Within TPSS, Cd₅SeS₂Te₂ (No. 8) (remark: doubtful: it includes the strain energy of another functional's geometry) is found to have an alloy formation enthalpy from the Imm2 parent compounds Cd₅S₃Te₂ and Cd₅Se₃Te₂ of 1.653 meV/atom.